Calculated properties

MACE-MPA-0 (machine-learned potential) run on NiSi2 (space group Fm-3m), neutral N interstitial, 24-atom cell, Si-rich finished: ΔE_f = 0.83 eV
DFT-LDA run on chromium (space group #229) (remark: doubtful) finished: DOS near E_F (about ±0.4 eV) = 0.782 states/eV per atom, intraband plasma frequency ω_p (isotropic average) = 7.139 eV, orientation-averaged ρλ product = 5.854 10⁻¹⁶ Ω m²